According to DFT-LDA, CdTi2Mo (P4/mmm) has a density of states within about 0.2 eV of the Fermi energy of 0.891 states/eV per atom and a mean carrier speed at the Fermi energy of 3.182 10⁵ m/s.
At the r2SCAN meta-GGA level, YPt2Ge2 (P4/nmm) (under 6 GPa) (remark: doubtful: the cell's symmetry or starting geometry may have kept it from a lower structure) shows a density of states within about 0.2 eV of the Fermi energy of 0.534 states/eV per atom.
According to DFT (PBEsol), Mn2MoN (R3m) has a density of states within about 0.2 eV of the Fermi energy of 1.031 states/eV per atom, a mean carrier speed at the Fermi energy of 2.574 10⁵ m/s, a spin polarization near the Fermi level of -7.67 %, a maximum spin magnetic moment on a single atom of 1.010 μ_B and a relative energy vs. the P-6m2 polymorph of 39.96 meV/atom.
At the r2SCAN+SOC level, YTiPd6 (Pmm2) (on the lattice of YTiAu6) shows a density of states within about 0.2 eV of the Fermi energy of 0.526 states/eV per atom.